Within HSE06, Ga on Si's site near the interface of amorphous SiO2 on amorphous InGaZnO4 (0.3 Å into the amorphous SiO2 from interface 2, at a site bonded to 4 O) (remark: one site in one model; this method missed its lab check) is found to have an energy of the vertical 0 → -1 charge transition level measured from the valence band edge of amorphous InGaZnO₄ of 2.49 eV, a structural relaxation energy after vertical charging, q = 0 to q = -1 of 1.62 eV and a ΔQ (0/-1) of 4.9 amu^½ Å.